First-principles data

| Crystal | System | Functional | Remark | Energetically favoured charge state with EF at the top of the Si0.75Ge0.25 valence band [e] | Thermodynamically stable charge state at EF = E_CBM in Si0.75Ge0.25 [e] |
|---|---|---|---|---|---|
| N on Si's site near the interface of pseudomorphic Si0.75Ge0.25 on Si(001) | 2.4 Å from the interface 1 plane, in Si0.75Ge0.25, coordinated to 4 Si | HISS | one site in one model; shallow levels aren't counted | 1 | -1 |
| near-interfacial silicon vacancy in a SiO2/Si0.75Ge0.25 heterostructure ((110) orientation, Si0.75Ge0.25 strained in plane to match silicon) | 6.5 Å deep in Si0.75Ge0.25 from interface 2, site coordinated by 2 Ge and 2 Si | r2SCAN | one site in one model; shallow levels aren't counted | 0.00 | -1 |
| interstitial H near the interface of HfO2/SiO2 on Si0.75Ge0.25(001) strained to Si | 0.1 Å into the Si0.75Ge0.25 from interface 1, the upper (001) face of Si0.75Ge0.25 against SiO2, bonded to 1 Ge + 1 Si at charge +1, bonded to 1 Si at charge -1 | TASK | one site in one model; shallow levels aren't counted | 1 | -1 |